Simulation summary

Sr2CuAu3Sb4 (No. 115) by r²SCAN+rVV10 → mean Bader basin volume (Sr) 20.2 Å³, mean Bader basin volume (Cu) 16.9 Å³, mean Bader basin volume (Au) 26.8 Å³, mean Bader basin volume (Sb) 27.3 Å³
Rb2TcI2Cl4 (No. 139) by r²SCAN+rVV10 → mean Bader basin volume (Rb) 28.8 Å³, mean Bader basin volume (Tc) 13.4 Å³, mean Bader basin volume (I) 43.8 Å³, mean Bader basin volume (Cl) 31.2 Å³
Sr2Zn6Ge3 (No. 189) by DFT-r2SCAN → mean Bader basin volume (Sr) 18.8 Å³, mean Bader basin volume (Zn) 17.5 Å³, mean Bader basin volume (Ge) 25.3 Å³
Cr2MnCo (F-43m) by DFT-r2SCAN → mean Bader basin volume (Cr) 12.0 Å³, mean Bader basin volume (Mn) 12.1 Å³, mean Bader basin volume (Co) 13.7 Å³
Te2O3F3 (No. 148) by r²SCAN+rVV10 → mean Bader basin volume (Te) 15.0 Å³, mean Bader basin volume (O) 15.1 Å³, mean Bader basin volume (F) 14.4 Å³
YPt2GeSi (No. 129) by DFT-r2SCAN → mean Bader basin volume (Y) 15.1 Å³, mean Bader basin volume (Pt) 23.5 Å³, mean Bader basin volume (Ge) 15.4 Å³, mean Bader basin volume (Si) 11.4 Å³
Y6SbP2Te3 (No. 12) by r²SCAN+rVV10 → mean Bader basin volume (Y) 16.4 Å³, mean Bader basin volume (Sb) 39.4 Å³, mean Bader basin volume (P) 32.3 Å³, mean Bader basin volume (Te) 40.3 Å³
La (lanthanum metal) (No. 191) by DFT-r2SCAN → mean Bader basin volume (La) 37.3 Å³
MgAl4O7 (No. 15) by DFT-r2SCAN → mean Bader basin volume (Mg) 5.0 Å³, mean Bader basin volume (Al) 3.5 Å³, mean Bader basin volume (O) 16.6 Å³
KAm2F8 (C2/m) by DFT-r2SCAN → mean Bader basin volume (K) 19.7 Å³, mean Bader basin volume (Am) 15.6 Å³, mean Bader basin volume (F) 14.4 Å³
Mn3CrP6Te2O24 (No. 1) by r²SCAN+U → mean Bader basin volume (Mn) 11.4 Å³, mean Bader basin volume (Cr) 7.6 Å³, mean Bader basin volume (P) 2.8 Å³, mean Bader basin volume (Te) 17.8 Å³, mean Bader basin volume (O) 15.4 Å³
CoPSe (cobalt phosphoselenide) (No. 61) by DFT-r2SCAN → mean Bader basin volume (Co) 10.3 Å³, mean Bader basin volume (P) 15.1 Å³, mean Bader basin volume (Se) 18.7 Å³
Ag2Si2O5 (No. 60) by DFT-r2SCAN → mean Bader basin volume (Ag) 18.8 Å³, mean Bader basin volume (Si) 2.8 Å³, mean Bader basin volume (O) 16.3 Å³
KC6OF5·2H2O (C2/c) by r²SCAN+rVV10 → mean Bader basin volume (K) 19.7 Å³, mean Bader basin volume (H) 1.8 Å³, mean Bader basin volume (C) 7.7 Å³, mean Bader basin volume (O) 18.0 Å³, mean Bader basin volume (F) 15.7 Å³
Hf2TiNi3PdAs4 (No. 6) by DFT-r2SCAN → mean Bader basin volume (Hf) 13.4 Å³, mean Bader basin volume (Ti) 10.2 Å³, mean Bader basin volume (Ni) 13.0 Å³, mean Bader basin volume (Pd) 17.6 Å³, mean Bader basin volume (As) 20.2 Å³
SrTa4S8 (No. 2) by r²SCAN+rVV10 → mean Bader basin volume (Sr) 19.6 Å³, mean Bader basin volume (Ta) 13.1 Å³, mean Bader basin volume (S) 23.7 Å³
CaLa2Te4 (No. 10) by r²SCAN+rVV10 → mean Bader basin volume (Ca) 15.1 Å³, mean Bader basin volume (La) 23.5 Å³, mean Bader basin volume (Te) 50.1 Å³
TaNb (No. 11) by DFT-r2SCAN → mean Bader basin volume (Ta) 18.7 Å³, mean Bader basin volume (Nb) 17.3 Å³
LaNi2GaN (Cmcm) by DFT-r2SCAN → mean Bader basin volume (La) 19.0 Å³, mean Bader basin volume (Ni) 13.7 Å³, mean Bader basin volume (Ga) 15.2 Å³, mean Bader basin volume (N) 12.1 Å³
NdNiGa4 (Cmcm) by DFT-r2SCAN → mean Bader basin volume (Nd) 19.5 Å³, mean Bader basin volume (Ni) 14.6 Å³, mean Bader basin volume (Ga) 17.8 Å³
NaFeN (No. 14) by DFT-r2SCAN → mean Bader basin volume (Na) 9.2 Å³, mean Bader basin volume (Fe) 16.1 Å³, mean Bader basin volume (N) 17.0 Å³
Ba4SrMn2O9 (P321) by r²SCAN+U → mean Bader basin volume (Ba) 23.5 Å³, mean Bader basin volume (Sr) 17.1 Å³, mean Bader basin volume (Mn) 6.8 Å³, mean Bader basin volume (O) 13.9 Å³
MnCo3B4 (No. 6) by DFT-r2SCAN → mean Bader basin volume (Mn) 8.4 Å³, mean Bader basin volume (Co) 8.9 Å³, mean Bader basin volume (B) 6.9 Å³
Ni21SnB20 (No. 221) by DFT-r2SCAN → mean Bader basin volume (Ni) 9.9 Å³, mean Bader basin volume (Sn) 20.9 Å³, mean Bader basin volume (B) 6.6 Å³